Calculated properties

optB88-vdW//rev-vdW-DF2 predicts that an adlayer of NH2 on Al-terminated D023-ZrAl3(110) (1.47 nm² cell) (remark: not checked against measurements; the surface itself rearranges; may be far too high, as forms that rebuild the surface were set aside) has an average formation energy per adsorbate with respect to NH3 and H2 gases, 12.2 adsorbates/nm² of -0.75 eV, an average formation energy per adsorbate with respect to NH3 and H2 gases, 14.3 adsorbates/nm² of -0.64 eV and an average formation energy per adsorbate with respect to NH3 and H2 gases, 16.3 adsorbates/nm² of -0.36 eV.
r2SCAN+rVV10//rev-vdW-DF2 gives the reaction AlI3* → AlI2* + I* on Al/Ni-terminated NiAl(110) precovered with 3.2 PF3 per nm² (0.94 nm² cell) (remark: the same calculation in rev-vdW-DF2 missed its lab check on clean surfaces' barriers; it may split as it lands; the saddle has no imaginary mode on a rigid slab; the layer rearranges into a higher form than its reference, and a lower one may exist; an earlier saddle may be higher; the top lies below the separated reactants or products) a reaction barrier measured from the adsorbed reactant of -0.04 eV.
r2SCAN ΔSCF predicts that an O atom (bonded to 3 Al at 1.77 to 1.88 Å; 2.4 Å from the defect's centre; 3.7 Å into the amorphous Al2O3 from the electrode's outer plane) at an O vacancy (2.2 Å into the amorphous Al2O3 from the electrode's outer plane) in a stack of amorphous Al2O3 layer between (001)-oriented TiN electrodes (remark: atoms' shifts narrowly missed their lab check; one small model of the interface; the stack has a lower, rebuilt form; the oxide's binding energies are probably too high) has a Fermi-level-referenced O 1s binding energy (calibrated with one measured line) of 532.70 eV.
transition-state theory on r2SCAN-D4//PBE0-D3(BJ) predicts that the gas-phase reaction Rh(Me-amd)3 + H2 → RhH(Me-amd)2 + HMe-amd (Me-amd: N,N'-dimethylacetamidinato) (remark: not checked against measurements; oxidative addition wasn't searched) has a decadic logarithm of the rate per molecule (s⁻¹) at T = 400 °C with 100 Pa of the co-reactant of -2.8.
RPBE on rescaled rev-vdW-DF2 geometries gives Br in place of one Si atom 5.0 Å below the Si/Ti-terminated TiSi(210) surface (axes b < c < a) (remark: the same calculation in rev-vdW-DF2 missed its lab check on pure metals) a substitution energy ΔE_sub (Br source: HBr gas minus 0.5 H2, Si sink: solid Si) of 3.62 eV.
LAK with a full core hole on r2SCAN geometries predicts that an O atom (neighbours Ga at 1.82 Å (which has 4 O), In at 2.21 Å (7 O), In at 2.22 Å (5 O); 2.97 Å from the defect) at an O vacancy (charge 0; the missing O was bonded to 1 In and 2 Ga; nearest metals In at 1.7 Å, Ga at 1.8 Å, Ga at 2.8 Å, Ga at 3.1 Å and In at 3.3 Å) in amorphous indium gallium oxide with an atomic In:Ga ratio of 1:2 (1 eV broadening, energy scale calibrated to ZnO's measured peak) (remark: such values missed their lab check; a learned potential made the glass; includes a lasting rearrangement of the glass) has an E_peak (O K-edge XAS, peak 5 of 6) of 543.5 eV and an E_peak (O K-edge XAS, peak 6 of 6) of 545.5 eV.
r2SCAN on r2SCAN+rVV10 geometries predicts that a C atom (bonded to 3 H and N; one of 6 alike) of intact adsorbed ZrCp(NMe2)3 on bare GaAs(110) (coverage 0.74 per nm²) has a net Bader charge of the carbon atom in the ground state of 0.38 e, a final-state Bader charge of C, including the core-hole charge of -0.74 e, an adsorbate Bader electron gain in the core-hole state (overstates charge transfer) of 0.13 and a peak-to-peak variation of the initial-state carbon 1s shift among like atoms of 0.45 eV.
optB86b-vdW on r2SCAN geometries predicts that vacancy-mediated migration of Na in W (Pm-3n) (on W's site, paired with a vacancy of W) (remark: not checked against measurements) has an activation energy for migration in the [010] direction of 3.27 eV, an upper limit on the migration energy for diffusion in all three dimensions of 3.47 eV, an E_saddle,max (solute hops) − E_min (solute–vacancy pair) of 2.73 eV and a solute–vacancy binding energy (positive = attractive) of 1.04 eV.
r2SCAN with HSE06 band edges gives F on O's site in cubic La2O3 (Ia-3) (in the growth that favours it most, with chemical potentials relative to the elements of -6.34 eV for F and -6.12 eV for O) (remark: not checked against measurements) a formation energy E_f of the defect with charge +1 for a Fermi level at the top of the valence band of -3.82 eV and a formation energy with the Fermi level at midgap of -1.35 eV.
harmonic transition-state theory on RPBE//rev-vdW-DF2 predicts that the reaction SiH4* → SiH3* + H* on Ru(10-15) precovered with 1.8 acac per nm² (1.69 nm² cell, acac: acetylacetonate) has a log10 of the backward rate constant in site⁻¹ s⁻¹ at 300 °C and unit coverages of 11.7 and a log10(reaction probability per collision from the gas) at 300 °C, site blocking by the layer ignored of 0.0.
r2SCAN+rVV10 gives the reaction OH* + MeSO3H → O3SMe* + H2O (surface group's replacement) on hydroxylated bixbyite Y2O3(111), OH_br density = 3.1 nm⁻² (br = bridging) (1.94 nm² cell) (remark: not checked against measurements; a barrierless path may exist; a higher saddle may lie on the way; a lower path may exist; the product isn't quite the equation's; the saddle covers only a later part of the step; the saddle covers only part of the step; the saddle may be that of another motion) an E_b,rev referenced to the adsorbed products of 0.81 eV.
HSE06 + one-dimensional multiphonon theory gives a Mn atom occupying a Zr lattice site in monoclinic ZrO2 (net spin 3 μB at charge 0 and 4 μB at charge -1) (remark: the host also self-traps holes; other routes probably dominate; depends on where the coupling is taken; such values missed their lab check badly, and real capture can be far faster) a direct NMP hole capture cross section, 300 K, charge state -1 of 8.3e-16 cm², a direct NMP hole capture cross section, 150 K, charge state -1 of 1e-15 cm², a direct NMP hole capture cross section, 450 K, charge state -1 of 8.9e-16 cm², a hole capture coefficient C_p at 300 K by direct multiphonon capture, initial charge state -1 of 5.3e-09 cm³/s and an activation energy of the hole capture cross section near 300 K for charge state -1 of 0.00 eV.
r²SCAN gives an O atom (bonded to 1 In, 2 Ga and 1 Zn; 3.13 Å from the defect) at an O vacancy holding one H (charge +1; as H on metal; the missing O was bonded to 1 In and 2 Ga; nearest metals Ga at 1.6 Å, In at 2.5 Å, Ga at 2.8 Å, Ga at 2.8 Å and In at 3.2 Å) in amorphous phase of In-Ga-Zn-O with 2:3:1 cation stoichiometry (remark: such values missed their lab check; a learned potential made the glass; includes a lasting rearrangement of the glass) a ¹⁷O quadrupole coupling constant (C_Q) of 2.87 MHz and a quadrupole asymmetry parameter η of 0.51.
r2SCAN+rVV10 predicts that a bilayer of MoSiGeN4 (N-Ge-N-Mo-N-Si-N from the bottom) on WSi2N4 in AbBcBbA AcCbCcA stacking (sites lettered from the bottom, anions in capitals, strained to a common lattice) (remark: not checked against measurements) has a ΔE vs. AbBcBbA BaAcAaB stacking of 85.20 meV per unit cell, a vertical distance between the nearest atomic planes of adjacent layers of 3.416 angstrom and an out-of-plane potential difference (top minus bottom, in vacuum) of 566.1 mV.
DD-PBE0 on HSE06 geometries predicts that a Be–Li defect pair (Be(i)–Li(Ga)) in GaN (charge +1, spin 1/2, about Cs symmetry, nucleus: Ga with 4 N at 1.94 to 1.95 Å, 4.73 Å from the atom with the most spin, mean of 2 alike) has an e²qQ/h for ⁶⁹Ga of -3.32 MHz and a Voronoi spin population of the atom of 0.003 electrons.
r2SCAN-D4//ωB97X-D3(BJ) gives SiH2I2 + CH3C(O)OH → SiH2IOC(CH3)(O) + HI (gas-phase protonolysis) (remark: the same calculation in ωB97M-V missed its lab check on activation energies) an enthalpy barrier at 298 K with respect to the free reactants on the singlet potential energy surface of 35.3 kJ/mol.
rev-vdW-DF2 predicts that the band of the antisymmetric deformation of CH3 bonded to Si (6 modes per cell) at the reacting site after the step Hf-O-H* + SiMe3(NMe2) → Hf-O-SiMe3* + HNMe2 (earlier: HfCl4 binds at O-H and loses Cl as HCl, then H2O replaces the grafted group's Cl with OH, releasing HCl (three times)) on low-cristobalite SiO2(101) (single-silanol coverage: 4.9 nm⁻²) (1.6 nm² cell) (remark: such values missed their lab check in r2SCAN+rVV10; another conformer than in r2SCAN+rVV10; the product may have lower forms) has an intensity-weighted band center in the harmonic approximation of 1406 cm⁻¹.
LAK on r2SCAN geometries gives an In atom (with a share of the trapped electrons; neighbours O at 2.21, 2.25, 2.26 and 2.28 Å; nearest metal In at 2.83 Å; 1.59 Å from the defect) at an O vacancy with one H 3.5 Å away (charge -1; as H on metal; the missing O was bonded to 3 In and 1 Ga; the metals nearest to the vacant site are In at 1.6 Å, In at 1.8 Å, In at 2.2 Å, Zn at 3.5 Å and Ga at 3.6 Å) in InGaZnO4 (amorphous) (remark: such values missed their lab check, which had only other elements; a learned potential made the glass; metals trap two of the electrons, and in HSE06 such forms are almost never as stable as charge +1) a ¹¹⁵In NQCC (C_Q) of -219 MHz and a quadrupole asymmetry parameter η of 0.42.
ωB97M-V/SMD//B3LYP-D4 predicts that the intermediate in the aqueous oxidation of the Si-Si bond of SiF3-Si(SiH3)(GeH3)2 (a cluster model of SiGe) by peracetic acid (3 further explicit waters, etchant at 1 mol/L, multistep oxidation; at this point: adduct) has a Wiberg bond order between the central Si and the leaving Si of 0.84, an intrinsic atomic orbital (IAO) charge on the Si center of 1.68 e, a net atomic charge of the leaving Si from IAO population analysis of -0.19 e and a Si–O Wiberg index for the newly created bond of 0.49.
LAK with a full core hole on r2SCAN geometries predicts that an O atom (neighbours Ga at 1.83 Å (which has 4 O), Ga at 1.85 Å (4 O), Zn at 2.04 Å (4 O)) in amorphous gallium zinc oxide with an atomic Ga:Zn ratio of 5:1 (defect-free, quenched sample 2, 1 eV broadening, energy scale calibrated to ZnO's measured peak) (remark: not checked against measurements; a learned potential made the glass) has an O K-edge absorption cross section at the 1st of 2 peaks of 1.07 Mb and an O K-edge absorption cross section at the 2nd of 2 peaks of 0.47 Mb.
optB88-vdW//rev-vdW-DF2 gives HCOOH_ad on the iridium (111) facet already bearing Cp ligands at a surface density of 1.9 nm⁻² (1.61 nm² cell) (remark: the same calculation in rev-vdW-DF2 missed its lab check on clean surfaces; the layer has a lower arrangement that the search missed) an E_ad (negative = bound) of -0.63 eV.
r²SCAN predicts that an extra Mo atom in amorphous Y2O3 (charge +1, Fermi level at mid-gap, mean over cells' lowest sites) (remark: not checked against measurements; a learned potential made the glass; the glass settled further in some cells) has a solution energy referenced to bulk Mo of 2.18 eV and a solution energy relative to a free Mo atom of -3.43 eV.
harmonic transition-state theory on rev-vdW-DF2 predicts that *Al(CH3)2Cl2 + *RuCl(CO)3 → *Ru(CH3)Cl(CO)3 + *Al(CH3)Cl2 on the mixed Al/Ru-terminated RuAl(110) surface (remark: this method missed its lab check on barriers; the barrier may be far too high, as the path may not begin at the reactant's lowest pose; the path may not begin at the reactant's pose) has a log10 of the backward rate constant in site⁻¹ s⁻¹ at 300 °C and unit coverages of -10.2.
rev-vdW-DF2//r2SCAN+rVV10 predicts that the reaction Fe(acac)* + 2 F* → Fe vacancy + FeF2(acac)(g) at a top Fe atom (originally bonded to 5 F) on 5-coordinated surface site of FeF3 (01-12) (1.33 nm² cell) (remark: not checked against measurements) has a ΔE_des of the etch product of 3.87 eV.